Computed values

At the r2SCAN level, delafossite silver indium oxide shows a bulk modulus K of 127 GPa.
According to r2SCAN, GdCoGa2 [Cmcm] has a bulk modulus K of 91 GPa.
At the r2SCAN level, CrCa3N3 [Cmcm] shows a bulk modulus K of 94 GPa.
According to r2SCAN, A15 PtNb3 has a bulk modulus K of 216 GPa.
At the r2SCAN+rVV10 level, SiP2O7 [P63/m] shows a bulk modulus K of 98 GPa.
At the r2SCAN level, Ga2Ti6C [P-3m1] shows a bulk modulus K of 132 GPa.
At the r2SCAN level, scandium monotelluride (ScTe) [P6_3/mmc] shows a bulk modulus K of 69 GPa.
At the r2SCAN+rVV10 level, Ba2O2F2 [C2/m] shows a bulk modulus K of 71 GPa.